First-principles data

crystal  case  functional  remark  total energy of the two-hydroxyl configuration minus that of the molecular configuration [eV]
single H2O inserted as an intact molecule or an OH pair into a low-density (4.75 g/cm³) a-InGaZnO4 model  at a site beside a void where it rests at charge 0 as two hydroxyls, with O bonded to Ga at 1.89 Å, Ga at 2.19 Å, and O bonded to Zn at 1.88 Å, In at 2.20 Å  HISS  a learned potential made the glass; not checked against measurements, and a related check on crystals missed; one site in one model; includes a lasting rearrangement of the glass  -0.41